Simulation summary

DD-PBE0 on HSE06 geometries run on hexagonal La2O3 [P-3m1], N on O's site next to N on O's site, charge +1, spin 1/2, on the O site with 6 La at a mean 2.73 Å and the O site with 4 La at a mean 2.39 Å, about Cs symmetry, nucleus: La with 6 O at 2.33 to 2.86 Å and 2 N at 2.50 to 2.94 Å, 2.94 Å from the atom with the most spin (remark: this charge is never the stable one) finished: net spin on the atom (in its Voronoi cell) = 0.039 electrons
RPBE//rev-vdW-DF2 run on SiH2I2 adsorbed on Ni/Si-terminated NiSi(111) precovered with 1.9 acac per nm², 1.54 nm² cell, acac: acetylacetonate (remark: the same calculation in rev-vdW-DF2 missed its lab check on clean surfaces) finished: adsorption energy (negative if bound) = 0.42 eV
HISS run on silicon on the hafnium site near the interface of a-HfO2 on a-SiO2, 0.3 Å into the amorphous HfO2 from interface 2, at a site bonded to 7 O (remark: one site in one model; shallow levels aren't counted) finished: stable charge with the Fermi level at the VBM of amorphous HfO2 = 2 e, stable charge with the Fermi level at the CBM of amorphous HfO2 = -2 e
r2SCAN+rVV10 with HSE06 band edges run on aluminum antimonide, Li(Al) center, in the growth that favours it most, with chemical potentials relative to the elements of -1.01 eV for Li and -0.48 eV for Al (remark: not checked against measurements) finished: formation energy with Fermi level at valence band top (charge -1) = 2.22 eV, formation energy with Fermi level at valence band top (charge -2) = 2.85 eV, formation energy with Fermi level in mid gap = 1.09 eV